gas-phase formation of MoOClF3 and SiCl3F from MoOF4 and SiCl4 via ligand exchange
functional: ωB97X-D3(BJ)
entropy of activation at 298 K and 1 bar from the separated reactants, singlet pathway: -168.7 J/(mol K)
ZPE contribution to the activation enthalpy ΔH‡ relative to separated reactants, singlet path: 2.0 kJ/mol

gas-phase formation of ScBr2F and SiBrF3 from ScBr3 and SiF4 via ligand exchange
functional: ωB97X-D3(BJ)
entropy of activation at 298 K and 1 bar from the separated reactants, singlet pathway: -160.0 J/(mol K)
ZPE contribution to the activation enthalpy ΔH‡ relative to separated reactants, singlet path: 1.7 kJ/mol

protonolysis channel of the gas-phase NbI5 + HN(CH3)2 reaction leading to Nb(N(CH3)2)I4 + HI
functional: ωB97X-D3(BJ)
TS entropy at 298 K and 1 bar relative to separated reactants (singlet pathway, step 2 of 2): -169.0 J/(mol K)
vibrational zero-point term in H(TS) − H(separated reactants) for elementary step 2 of 2 along the singlet route: -10.7 kJ/mol

gas-phase formation of HfBrCl3 and BBr2Cl from HfCl4 and BBr3 via ligand exchange
functional: ωB97X-D3(BJ)
TS entropy at 298 K and 1 bar relative to separated reactants (singlet pathway, step 2 of 2): -175.1 J/(mol K)
vibrational zero-point term in H(TS) − H(separated reactants) for elementary step 2 of 2 along the singlet route: 2.1 kJ/mol

gas-phase reaction CoCp(CO) + Si(OH)3(Si(OH)3) → Co(Si(OH)3)2Cp(CO), second reactant: a molecular model of an oxygen vacancy, which is an Si-Si bond; surface modeled: silica
functional: ωB97X-D3(BJ) (ωB97X-V for some structures)
remark: another of the model's groups binds in the highest saddle, which may lie too low
relative entropy of the step-1-of-2 transition state with respect to the separated reactants at 298 K and 1 bar, triplet pathway: -206.9 J/(mol K)
zero-point contribution to the transition-state enthalpy relative to the separated reactants, triplet path, step 1 of 2: 3.6 kJ/mol

Ir(acac)(CO)2 + TiCl4 → IrCl(CO)2 + Ti(acac)Cl3 (gas phase), acac: acetylacetonate
functional: ωB97X-D3(BJ)
TS entropy at 298 K and 1 bar relative to separated reactants (singlet pathway, step 1 of 2): -176.5 J/(mol K)
vibrational zero-point term in H(TS) − H(separated reactants) for elementary step 1 of 2 along the singlet route: 0.0 kJ/mol

the gas-phase protolysis SiHCl(NH2)2 + NH3 → SiH(NH2)3 + HCl
functional: ωB97X-D3(BJ)
TS entropy at 298 K and 1 bar relative to separated reactants (singlet pathway, step 2 of 2): -159.9 J/(mol K)
vibrational zero-point term in H(TS) − H(separated reactants) for elementary step 2 of 2 along the singlet route: -2.8 kJ/mol

gas-phase formation of IrH(CO)3 and SiCl(CH3)3 from IrCl(CO)3 and SiH(CH3)3 via ligand exchange
functional: ωB97X-D3(BJ)
TS entropy at 298 K and 1 bar relative to separated reactants (singlet pathway, step 1 of 2): -187.8 J/(mol K)
vibrational zero-point term in H(TS) − H(separated reactants) for elementary step 1 of 2 along the singlet route: 3.5 kJ/mol

the gas-phase ligand exchange Ti(N(CH3)2)3Cp + AlH3 → TiH(N(CH3)2)3 + AlH2Cp
functional: ωB97X-D3(BJ)
TS entropy at 298 K and 1 bar relative to separated reactants (singlet pathway, step 1 of 2): -166.2 J/(mol K)
vibrational zero-point term in H(TS) − H(separated reactants) for elementary step 1 of 2 along the singlet route: 9.3 kJ/mol